DFT results

- hexagonal La2O3 [P-3m1], Pd on La's site: DD-RSH-CAM (remark: a further charge may be stable) highest stable charge state 3 e, lowest stable charge state -3 e
- HfF4 on TiN(111) with surface NH groups at full coverage in the next nitrogen lattice positions, coverage 1.08 per nm², intact: vdW-DF2 (remark: an idealized termination) shortest interfacial Hf-N bond, adsorbate Hf to substrate N 2.41 angstrom
- the reaction AlH3Cl* + TiCl3* → TiHCl3* + AlH2Cl* on Al-terminated γ-TiAl(110): harmonic transition-state theory on RPBE//rev-vdW-DF2 (remark: a bond is so stretched that an adsorbate may be little more than its pieces; may include the slab's own magnetism) log10 of the forward reaction rate per site in s⁻¹ at unit coverages and 200 °C 10.4, log10 of the forward reaction rate per site in s⁻¹ at unit coverages and 300 °C 10.8, log10 of the forward reaction rate per site in s⁻¹ at unit coverages and 400 °C 11.1
- CuLaSb2 [P4/nmm], r2SCAN structure: PBEsol (remark: without dispersion, so weakly bound layers or chains may lie too far apart) a-axis ρ₀λ figure of merit in the constant-mean-free-path approximation 15.1 ×10⁻¹⁶ Ω m², ρ₀λ product along c (constant mean free path approximation) 107 ×10⁻¹⁶ Ω m², ρλ (constant λ, from direction-averaged σ) 21.2 ×10⁻¹⁶ Ω m²
- otherwise H-passivated Si(110) surface, reaction Br* + H* → HBr(g) (recombinative desorption) at two top atoms that surface each other across a trough (Si-Br and Si-H), 1.25 nm² cell: RPBE//r²SCAN+rVV10 (remark: not checked against measurements) ΔE_rxn (separated products) 2.62 eV, reaction energy to the adsorbed products, before desorption 2.62 eV, desorption energy of the volatile product 0.00 eV
- dissociation of adsorbed Mo(NH)Cl4 into adsorbed Mo(NH)Cl3 and Cl on Mo/N-terminated β-Mo2N(001): RPBE//rev-vdW-DF2 (remark: this method puts whole depositions too far uphill; the program warned about an electronic state) reaction energy relative to isolated adsorbed species, without coadsorbate interactions -0.53 eV
- diamond-cubic germanium, substitutional W atom, neutral, 2 unpaired electrons: PBEsol (partly with r²SCAN force constants) + T-matrix and Boltzmann transport (remark: the same calculation in r2SCAN missed its lab check; leaves out scattering by the defect's spin or reorientation; from a small supercell, whose images affect the defect strongly; the host's gap nearly or wholly closes in this functional) kL (300 K, defect conc. 1e17 cm⁻³) 49.8 W/m-K, κL at room temperature with 1 × 10¹⁸ defects/cm³ 49.0 W/m-K, lattice thermal conductivity at room temperature for a defect concentration of 1 × 10¹⁹ cm⁻³ 43.7 W/m-K, lattice thermal conductivity at room temperature for a defect concentration of 1 × 10²⁰ cm⁻³ 28.7 W/m-K, lattice thermal conductivity at room temperature for a defect concentration of 1 × 10²¹ cm⁻³ 11.9 W/m-K
- surface decomposition of SiF3I* to SiF3* + I* on the Si termination of TaSi2(10-12): harmonic transition-state theory on r²SCAN+rVV10//rev-vdW-DF2 (remark: the same calculation in rev-vdW-DF2 missed its lab check on barriers; the surface itself rearranges) common logarithm of the rate constant of the back reaction in s⁻¹ per site, at 300 °C and unit coverages -1.6
- Gd,Ti-codoped polar orthorhombic (Pca2_1) HfO2 with Gd on 6.25% and Ti on 3.12% of the cation sites and compensating vacancies on 1.56% of the O sites, stress-free, one quasi-random Hf29Gd2TiO63 cell, uniform polarization reversal with oxygen crossing the cation planes, through Pbcm: LDA (remark: not checked against measurements) ferroelectric switching barrier 151.4 meV per formula unit, reaction energy of polarization switching, E_final − E_initial, without dopant rearrangement 7.2 meV per formula unit, spontaneous polarization Ps (half the switched charge along c) 67.7 μC cm⁻²
- gaseous GaMe(NHtBu), name: (tert-butylamido)(methyl)gallium: ωB97M-V//ωB97X-D3(BJ) Ga 4s contribution to the orbital occupied by the extra electron at the optimized anion geometry 33 %, Ga 4p contribution to the orbital occupied by the extra electron at the optimized anion geometry 32 %, C 2p contribution to the orbital occupied by the extra electron at the optimized anion geometry 15 %, H 1s contribution to the orbital occupied by the extra electron at the optimized anion geometry 5 %, fraction of the relaxed anion's excess-electron orbital outside the occupied free-atom shells 6 %, RMS radius of the excess-electron orbital in the relaxed anion 2.1 angstrom
- amorphous phase of In-Ga-Zn-O with 2:3:1 cation stoichiometry, O atom (neighbours Ga at 1.79 Å (which has 4 O), Ga at 2.00 Å (5 O), In at 2.13 Å (5 O); 2.48 Å from the defect) at interstitial H (charge -1; as H on metal; nearest metals Ga at 1.8 Å, In at 2.0 Å, Ga at 2.8 Å, Ga at 3.0 Å and Ga at 3.2 Å): LAK on r²SCAN geometries (remark: such values missed their lab check; a learned potential made the glass; usually not the lowest form at this charge; the sign means little, as η is near 1) ¹⁷O quadrupolar coupling constant C_Q -3.79 MHz, asymmetry parameter of the nuclear quadrupole interaction 0.92
- amorphous phase of In-Ga-Zn-O with 5:1:3 cation stoichiometry, Zn atom (bonded to 4 O; 3.96 Å from the defect) at interstitial H (charge -1; as H on metal; nearest metals Zn at 1.7 Å, In at 1.8 Å, Zn at 2.6 Å, Zn at 3.1 Å and Ga at 3.2 Å): r2SCAN (remark: not checked against measurements; a learned potential made the glass; usually not the lowest form at this charge; without the cell's charged background, about 0.2 eV higher per unit of positive charge; with the core hole its sign may differ) initial-state Zn 1s binding energy relative to the average for zinc in the defect-free film 0.30 eV, Zn 1s binding energy shift in the initial-state approximation, relative to the same atom without the defect 0.02 eV
- a single Cu adatom on Cu(100) with a quarter monolayer of N: r²SCAN+rVV10 (remark: the added element's arrangement is assumed) nearest-neighbour distance to Cu at the saddle point for the most facile hop 2.29 angstrom, transition-state height above the clean surface's topmost atom, for the lowest-barrier hop 1.39 angstrom, Bader charge at the transition state of the lowest-barrier hop 0.18 e, Hirshfeld spin moment (absolute value) of the diffusing adatom at the top of the lowest hopping barrier 0.00 Bohr magnetons
- C at the symmetric (11-21)[1-100] tilt GB in Ru (hcp), interstitial, 4.77 solute atoms per nm²: PBEsol + Landauer transport (remark: the same calculation in r2SCAN missed its lab check on pure metals' clean boundaries) solute contribution to the specific grain boundary resistance 0.247 fΩ m², area-normalized resistance 0.645 fΩ m², average reflection probability R 50.2 %, area-normalised Landauer conductance, G/A 0.7789 ×10¹⁵ S/m²
- InGaZnO4 (amorphous, low density, 4.75 g/cm³), O atom (bonded to 1 In, 1 Ga and 1 Zn; 3.20 Å from the defect) at interstitial H (charge -1; as H on metal; nearest metals In at 1.9 Å, In at 1.9 Å, Ga at 3.2 Å, Ga at 3.2 Å and Zn at 3.3 Å): LAK on r²SCAN geometries (remark: such values missed their lab check; a learned potential made the glass; usually not the lowest form at this charge; includes a lasting rearrangement of the glass) ¹⁷O quadrupolar coupling constant C_Q 4.75 MHz
- the reaction RhH(PF3)* → Rh(PF3)* + H* on Rh(111): rev-vdW-DF2 (remark: this method puts whole depositions too far uphill; a ligand is bound by another atom than usual) reaction energy relative to isolated adsorbed species, without coadsorbate interactions 0.19 eV
- zinc-blende ZnS(110), with one H2S for each top Zn, a third of them split into SH and H, band of the S-H stretch of SH bonded to three Zn (2 modes per cell), 1.2 nm² cell: r²SCAN+rVV10 intensity-weighted band centre (harmonic) 2566 cm^-1, Morse estimate of the anharmonic vibrational wave number 2444 cm^-1, harmonic vibrational frequency upon H-to-D isotopic substitution 1843 cm^-1
- model SiOCH: methylated a-SiO2, 2.8 Si-CH3 nm⁻², 1.4 OH nm⁻², inhibitor layer of dichlorodimethylsilane (bound by SiMe2Cl2 + H* → SiC2H6Cl* + HCl), 1.45 nm² cell: rev-vdW-DF2//r²SCAN+rVV10 (remark: r2SCAN+rVV10 missed its lab check on layers' densities and losses; another form might fill its gaps; one patch of a glass that a learned potential made; the slab may have a lower form; this layer may not form) saturation coverage θ_sat (filled until no sites remain or further molecules gain over 0.5 eV less than the first) 0.7 molecules per nm²
- HfO2 in the monoclinic P21/c phase, Sc substituting on 3.12% of cation sites and H on 1.56% of anion sites, stress-free, one quasi-random Hf31ScO63H cell: PBEsol (remark: not checked against measurements) ε∞ (mean) 4.95
- Ir(CH2CHCH2)3(ads) → Ir(CH2CHCH2)2(CH2CCH2)(ads) + H(ads) on Si-terminated IrSi(011) (axes b < a < c): harmonic transition-state theory on rev-vdW-DF2 (remark: this method missed its lab check on barriers) lg(k_fwd/s⁻¹) at 200 °C 1.1, lg(k_fwd/s⁻¹) at 300 °C 3.3, lg(k_fwd/s⁻¹) at 400 °C 4.9, common logarithm of the rate constant of the back reaction in s⁻¹ per site, at 300 °C and unit coverages -7.3, log10 of the fraction of gas-phase collisions with the surface that lead to reaction at 300 °C 0.0
- first transition state in the aqueous cleavage of the Si-H bond of SiH(SiH3)2-H (a cluster model of silicon) by HF2⁻, 2 further explicit waters, etchant at 1 mol/L, associative path; at this point: Si-F forms: ωB97M-V/SMD//B3LYP-D4 Wiberg bond order between the central Si and the leaving H 0.85, q_IAO(central Si) 0.30 e, charge of the departing H atom in the intrinsic atomic orbital basis -0.22 e, WBI(Si–F, forming) 0.13
- fcc Rh(111) / 1 atomic plane of hcp Ru(0001) / fcc Rh(111) junction, listed from the bottom up, strained by up to 0.4%, close-packed rows parallel, the two leads twinned: r2SCAN (remark: an idealized interface) vertical distance between the facing atomic planes of Ru and the Rh above it 2.14 angstrom, smallest Ru–Rh nearest-neighbour separation across the upper Ru/Rh interface 2.65 angstrom
- second transition state in the aqueous cleavage of the Si-C bond of Si(OH)3-CH2SiH3 (a cluster model of SiC or SiCO) by HF2⁻, 2 further explicit waters, etchant at 1 mol/L, associative path; at this point: Si-C breaks and H transfer: B3LYP-D4/C-PCM Si–C distance to the leaving group 2.866 angstrom, unsigned wavenumber of the imaginary mode 295 cm^-1
- Al(C2H6O2)(H2O)5³⁺ (aq), octahedral, singlet, ligand bound by 1 alcohol OH, protonated at alcohol O and coordinated alcohol O; ligand, in any protonation state: ethylene glycol: B3LYP-D4/C-PCM with no outer waters max. harmonic vib. freq. 3802 cm^-1
- an isolated pair of neutral In and La atoms, lowest electronic state found, spin-unrestricted: scalar-relativistic r²SCAN mean-square total spin ⟨S²⟩ at a distance of 0.35 Å 0.00, mean-square total spin ⟨S²⟩ at a distance of 0.4 Å 0.00, mean-square total spin ⟨S²⟩ at a distance of 0.45 Å 0.00, mean-square total spin ⟨S²⟩ at a distance of 0.5 Å 0.00, mean-square total spin ⟨S²⟩ at a distance of 0.6 Å 3.01, mean-square total spin ⟨S²⟩ at a distance of 0.7 Å 2.01
- zinc-blende GaAs [F-43m], Cu on Ga's site next to O on As's site, in its lowest form at each charge: HSE06 acceptor ionization energy (0/-1) 0.21 eV, rate of change with pressure of ET − EV for the (0/-1) level -3 meV/GPa, pressure dependence of the (0/-1) level depth below EC, d(EC − ET)/dP 121 meV/GPa
- Cl at an interstitial site in a-In2O3, at a site where it rests at charge -1 as a chloride ion, with Cl bonded to In at 2.52 Å, In at 2.68 Å, In at 2.81 Å, Fermi level at the conduction band minimum, against ½Cl2: HISS (remark: a learned potential made the glass; not checked against measurements; one site in one model; includes a lasting rearrangement of the glass) formation energy in charge state -1 -0.42 eV
- molybdenum (Mo) [Im-3m], under a constant hydrostatic pressure of 4 GPa, in tension along [111], other stresses relaxed, stress and strain counted from the hydrostatic state: r2SCAN transverse strain perpendicular to the loading direction and to [1-10] at 1% tensile strain -0.3 %, transverse strain perpendicular to the loading direction and to [1-10] at 2.5% tensile strain -0.8 %, transverse strain perpendicular to the loading direction and to [1-10] at 5% tensile strain -1.6 %, transverse strain perpendicular to the loading direction and to [1-10] at 7.5% tensile strain -2.3 %, transverse strain perpendicular to the loading direction and to [1-10] at 10% tensile strain -3.0 %, transverse strain perpendicular to the loading direction and to [1-10] at 12.5% tensile strain -3.7 %
- monoclinic zirconia [P21/c], H–H complex (H_{i}–H_{i}), charge -1, spin 1/2, about C1 symmetry, nucleus: Zr with 7 O at 2.06 to 2.28 Å, 3.32 Å from the atom with the most spin: PBEsol on HSE06 geometries (remark: this charge is never the stable one) net unpaired spin inside the atomic Voronoi polyhedron 0.044 electrons
- gas-phase dissociative ionization e⁻ + Mg(vinyl)2 → Mg(vinyl) + C2H3⁺ + 2 e⁻: r²SCAN-D4//ωB97X-D3(BJ) (remark: not checked against measurements) thermodynamic threshold energy at 0 K 11.52 eV
- amorphous HfO2/amorphous Al2O3 heterostructure, Hf atom (bonded to 5 O at 2.02 to 2.46 Å and 1 Hf at 3.43 Å; 1.7 Å from the defect's centre; 4.4 Å into the amorphous HfO2 from the interface) at an O vacancy (charge 0; 3.1 Å into the amorphous HfO2 from the interface) in a stack: r²SCAN ΔSCF on HSE06 geometries (remark: atoms' shifts narrowly missed their lab check; one small model of the interface; the frozen core made Hf's shifts 21% too large in test molecules) Hf 4f BE shift (reference: mean peak position inside the amorphous HfO2, defect absent) -0.50 eV
- Ir on W's site in free-standing monolayer 2H-WS2: r²SCAN+rVV10 with spin–orbit coupling (remark: such values missed their lab check) acceptor ionization energy (0/-1) 1.20 eV, Ec − ε(0/-1) 0.51 eV, ε(0/-1) − E_vac -4.52 eV